Computed values

## MnAlBSnO6 [R3]
r2SCAN meta-GGA results
remark: doubtful
hole effective mass (harmonic mean over directions): 3.254 mₑ

## MnNiF6 [R-3]
sX-LDA results
hole effective mass (harmonic mean over directions): 5.484 mₑ
highest spin moment of any atom: 3.301 μ_B

## KScSeTe [R3m]
DFT-LDA results
hole effective mass (harmonic mean over directions): 0.284 mₑ

## CsLaS2 [R-3m], (11-20) in-plane biaxial strain of +1.6%
LDA (VWN) results
hole effective mass (harmonic mean over directions): 0.814 mₑ

## InGaS3 [P6_1], -1.5% axial strain in the [0001] direction
r2SCAN meta-GGA results
hole effective mass (harmonic mean over directions): 1.761 mₑ
energy difference ΔE with respect to the unstrained lattice: 0.974 meV/atom
applied uniaxial stress (σ > 0 for tension): -0.819 GPa

## C26H18Se2 [P-1], pressure: 2 GPa
HSE06+D3 results
remark: doubtful
hole effective mass (harmonic mean over directions): 2.793 mₑ

## BaCa3Ge4O12 [Pm], (100) in-plane biaxial strain of -3.6%
DFT (PBEsol) results
remark: doubtful
hole effective mass (harmonic mean over directions): 1.108 mₑ
energy difference ΔE with respect to the unstrained lattice: 33.88 meV/atom

## CsAsS3 [Immm]
HSE06 hybrid DFT results
remark: doubtful
hole effective mass (harmonic mean over directions): 1.463 mₑ

## C16H8N2 [P-1], pressure: 2 GPa
r2SCAN+D3(BJ) results
hole effective mass (harmonic mean over directions): 2.037 mₑ

## wurtzite BeTe
DFT (PBEsol) results
hole effective mass (harmonic mean over directions): 0.348 mₑ
Hill-averaged shear modulus GH: 40.50 GPa
isotropic Young's modulus in the Voigt–Reuss–Hill (VRH) scheme: 99.21 GPa
elastic stiffness constant C11: 118.9 GPa
elastic stiffness constant C12: 35.59 GPa

## Y4Hf3Zr3O18 [Cm]
BEEF-vdW results
hole effective mass (harmonic mean over directions): 1.436 mₑ

## LaLuO3 [R-3c]
WC results
hole effective mass (harmonic mean over directions): 0.902 mₑ

## C6H28N6S6Si2 [P-1]
mBEEF results
remark: doubtful
hole effective mass (harmonic mean over directions): 5.729 mₑ

## MgHg2ZnTe4 [Pmm2], -3% uniaxial deformation along [001], cell otherwise fixed
DFT (PBEsol) results
hole effective mass (harmonic mean over directions): 0.109 mₑ
energy difference ΔE with respect to the unstrained lattice: 5.060 meV/atom
applied uniaxial stress (σ > 0 for tension): -1.641 GPa

## PbS [Cmcm]
r2SCAN+rVV10 results
hole effective mass (harmonic mean over directions): 0.226 mₑ
lab value: PbS (halite, Fm-3m): hole mass 0.1 m_e (density-of-states)

## In3Al3S2Te4 [Cm], using the In3Ga3S2Te4 cell parameters
rev-vdW-DF2 results
hole effective mass (harmonic mean over directions): 0.469 mₑ

## ordered Zn0.5Cd0.5Te [P-4m2], +3% axial strain in the [110] direction
r2SCAN-L results
hole effective mass (harmonic mean over directions): 0.227 mₑ

## Si2H7NS [Cc]
rVV10 results
remark: doubtful
hole effective mass (harmonic mean over directions): 1.856 mₑ

## COSe [R3m], at 1 GPa
TASK results
hole effective mass (harmonic mean over directions): 2.461 mₑ

## NiTa2Cl12 [P-1], -3.6% uniaxial deformation along [100], cell otherwise fixed
HSE06 hybrid DFT results
remark: doubtful
hole effective mass (harmonic mean over directions): 1.483 mₑ

## HfO2 [Pca2_1], -1.5% axial strain in the [001] direction
DFT (PBEsol) results
hole effective mass (harmonic mean over directions): 2.015 mₑ
energy difference ΔE with respect to the unstrained lattice: 2.567 meV/atom
applied uniaxial stress (σ > 0 for tension): -4.904 GPa

## LiAgCuTaTe4 [P222]
r2SCAN meta-GGA results
remark: doubtful
hole effective mass (harmonic mean over directions): 0.611 mₑ

## CuAu-ordered In0.5Ga0.5P, (001) in-plane biaxial strain of -1.2%
DFT (PBEsol) results
hole effective mass (harmonic mean over directions): 0.165 mₑ
energy difference ΔE with respect to the unstrained lattice: 2.366 meV/atom
mean biaxial stress (tension positive): -1.372 GPa

## BaSrAu2S2Cl2 [P4mm]
DFT (PBEsol) results
remark: doubtful
hole effective mass (harmonic mean over directions): 3.191 mₑ

## C8H14O4 [P1], pressure: 2 GPa
PBEsol+D3 results
remark: doubtful
hole effective mass (harmonic mean over directions): 3.098 mₑ

## CaPtO3 [Cmcm], +1.5% shear strain between [100] and [010]
DFT-LDA results
remark: doubtful
hole effective mass (harmonic mean over directions): 1.929 mₑ

## wurtz-stannite AgCd2GaS4, (001) in-plane biaxial strain of -4.5%
PBEsol+D3(BJ) results
hole effective mass (harmonic mean over directions): 0.385 mₑ

## β-acetonitrile (C2H3N) [Cmc21], at 6 GPa
TASK results
hole effective mass (harmonic mean over directions): 1.278 mₑ

## Cu2ZnHfS4 [Pmn2_1]
r2SCAN meta-GGA results
hole effective mass (harmonic mean over directions): 1.027 mₑ

## Sr3SiSe [Imma]
r2SCAN meta-GGA results
hole effective mass (harmonic mean over directions): 1.000 mₑ

## CuMnO2 [P-1], (001)-plane biaxial strain: +2%, cell clamped out of plane
r2SCAN meta-GGA results
remark: doubtful
hole effective mass (harmonic mean over directions): 2.085 mₑ

## chalcopyrite MgSiN2 [I-42d], +2.4% biaxial strain in the (001) plane
WC results
remark: doubtful
hole effective mass (harmonic mean over directions): 2.198 mₑ